{"compound": "PuO(OH)", "space_group": "P21/m", "method": "r²SCAN", "electron m* (∥ b) [m₀]": 8.8}
{"compound": "TaBa₅N₅", "space_group": "Pbcm", "method": "r²SCAN", "hole effective mass along c [m₀]": 2.1, "a-axis hole effective mass [m₀]": 4.2, "effective mass of holes in the b direction [m₀]": 18}
{"compound": "MgEr₂", "space_group": "I4/mmm", "method": "r²SCAN", "unscreened plasma frequency [eV]": 3.01, "rms electron group velocity at EF [×10⁵ m/s]": 3.71, "bulk resistivity × electron mean free path [×10⁻¹⁶ Ω m²]": 21.6, "min. plasma freq. [eV]": 2.81, "ħω_p (max) [eV]": 3.11, "product of resistivity and electron mean free path along the most favourable axis [×10⁻¹⁶ Ω m²]": 20.9}
{"compound": "C₈H₁₄N₄O₄", "space_group": "P1̄", "method": "r²SCAN+rVV10 shifted to the HSE06 gap", "index of refraction at 589 nm for light polarized 38° from the c-axis": 1.48, "RI at 589 nm (vibration direction 48° from a)": 1.80, "refractive index at 589 nm in a direction 31° from the b axis": 1.92}
{"compound": "MoAl₆Cd₄O₁₆", "space_group": "I4̄3m", "method": "GW (G0W0 from r²SCAN)", "theoretical minimum direct band gap [eV]": 5.74, "Z_VBM": 0.76, "spectral weight of the quasiparticle peak at the CBM": 0.85, "theoretical band gap with SOC [eV]": 5.58, "theoretical direct gap Eg,dir with spin-orbit coupling included [eV]": 5.73}
{"compound": "Pd5PtAl6", "space_group": "Immm", "method": "r²SCAN", "DOS at EF with SOC [per eV per atom]": 0.31}
{"compound": "Bi₆AgS₉", "space_group": "C2/m", "method": "r²SCAN+rVV10", "Ag 4d partial density of states at the Fermi level per eV per Ag atom": 0.006, "Bi 6s partial density of states at the Fermi level per eV per Bi atom": 0.005, "Bi 6p partial density of states at the Fermi level per eV per Bi atom": 0.23, "S 3p partial density of states at the Fermi level per eV per S atom": 0.040}
{"compound": "Zn₃Pt₄YSr₂", "space_group": "P4̄m2", "method": "r²SCAN", "Y 4d orbital occupancy per atom": 2.3, "occupied Y 4d band center relative to the Fermi level [eV]": -2.80, "Pt 5d orbital occupancy per atom": 9.3, "occupied Pt 5d band center relative to the Fermi level [eV]": -3.17, "Zn 3d orbital occupancy per atom": 10, "occupied Zn 3d band center relative to the Fermi level [eV]": -7.26}
{"compound": "L21 SnNi₂Mg", "method": "r²SCAN", "L* (CIELAB colour)": 70, "a*": -5, "b* coordinate in CIELAB colour space": -7, "C*": 9}
{"compound": "K2NiH6", "space_group": "Fm-3m", "method": "r²SCAN", "me* [m₀]": 0.76}
{"compound": "PdRu₂Sc₃", "space_group": "P4/mmm", "method": "r²SCAN", "bulk modulus B [GPa]": 140}
{"compound": "Ga₄AuNiY₂", "space_group": "Amm2", "method": "r²SCAN", "average Bader charge of Y [e]": 1.65, "average Bader charge of Ni [e]": -0.77, "average Bader charge of Au [e]": -1.48, "average Bader charge of Ga [e]": -0.26}
{"compound": "PuYCs₂Se₄", "space_group": "P2/m", "method": "r²SCAN+rVV10", "magnetization M [μB per atom]": 0.62}
{"compound": "Sn₂Pt₆B", "space_group": "C2/m", "method": "r²SCAN", "Vzz(Sn) [×10²¹ V/m²]": 5.87, "Sn quadrupolar asymmetry parameter ηQ": 0.70, "Vzz(B) [×10²¹ V/m²]": 2.00, "B quadrupolar asymmetry parameter ηQ": 0.17, "abs(CQ) for B [MHz]": 1.96, "highest NQR transition frequency for B [MHz]": 0.987}
{"compound": "BaSrCdBiAs", "space_group": "Cmc21", "method": "r²SCAN", "r2SCAN gap without SOC [eV]": 0.42}
{"compound": "InZr₄Ge₇", "space_group": "I4̄m2", "method": "r²SCAN", "real part of the relative permittivity at 633 nm": 8.5, "dielectric loss factor ε″ at 633 nm wavelength": 27}
{"compound": "Sr3Ag4Sn4", "space_group": "Immm", "method": "r²SCAN", "product of resistivity and electron mean free path along the least favourable axis [×10⁻¹⁶ Ω m²]": 30.0}
{"compound": "K3Li2CuF8", "space_group": "P-3m1", "method": "HSE06", "theoretical E_gap [eV]": 2.18}
{"compound": "Zr₂UBa₃O₉", "space_group": "P3̄m1", "method": "HSE06", "theoretical minimum direct band gap [eV]": 1.78}
{"compound": "niobium pyrophosphate", "space_group": "P2₁", "method": "HSE06", "theoretical E_gap [eV]": 1.92}
{"compound": "La₂CaH₈", "space_group": "Immm", "method": "HSE06", "theoretical E_gap [eV]": 2.02}
{"compound": "GaInBaF₆", "space_group": "P3m1", "method": "r²SCAN", "average Bader charge of Ba [e]": 1.76, "average Bader charge of In [e]": 0.95, "average Bader charge of Ga [e]": 2.17, "average Bader charge of F [e]": -0.81}
{"compound": "Ti₄LaSr₃O₁₂", "space_group": "Amm2", "method": "r²SCAN+U", "O 2p orbital occupancy per atom": 5.0, "occupied O 2p band center relative to the Fermi level [eV]": -5.28}
{"compound": "PdCsHBr₆", "space_group": "P1̄", "method": "r²SCAN+rVV10", "Br 4p orbital occupancy per atom": 5.3, "bromine 4p band centre (filled states only, valence band top at zero) [eV]": -1.85}